Calculated properties

We ran r2SCAN+rVV10 on amorphous Si79Al21 oxynitride with 27% N (remark: a learned potential made the glass) and found that its specific heat capacity in the harmonic approximation at 500 K is 0.973 J g⁻¹ K⁻¹ and its specific heat capacity in the harmonic approximation at 600 K is 1.04 J g⁻¹ K⁻¹. When a-Si<sub>46</sub>Te<sub>54</sub> is calculated with r2SCAN+rVV10 (remark: a learned potential made the glass), the specific heat capacity in the harmonic approximation at 500 K is 0.293 J g⁻¹ K⁻¹ and the specific heat capacity in the harmonic approximation at 600 K is 0.296 J g⁻¹ K⁻¹. When a-Ge<sub>32.5</sub>As<sub>10</sub>Se<sub>57.5</sub> is calculated with r2SCAN+rVV10 (remark: a learned potential made the glass), the specific heat capacity in the harmonic approximation at 500 K is 0.319 J g⁻¹ K⁻¹ and the specific heat capacity in the harmonic approximation at 600 K is 0.321 J g⁻¹ K⁻¹. When amorphous B46Si40C14 at 2.492 g/cm³ is calculated with r2SCAN+rVV10 (remark: a learned potential made the glass), the specific heat capacity in the harmonic approximation at 100 K is 0.240 J g⁻¹ K⁻¹, the specific heat capacity in the harmonic approximation at 150 K is 0.437 J g⁻¹ K⁻¹, the specific heat capacity in the harmonic approximation at 200 K is 0.612 J g⁻¹ K⁻¹, the specific heat capacity in the harmonic approximation at 250 K is 0.758 J g⁻¹ K⁻¹, the specific heat capacity in the harmonic approximation at 300 K is 0.875 J g⁻¹ K⁻¹ and the specific heat capacity in the harmonic approximation at 400 K is 1.04 J g⁻¹ K⁻¹.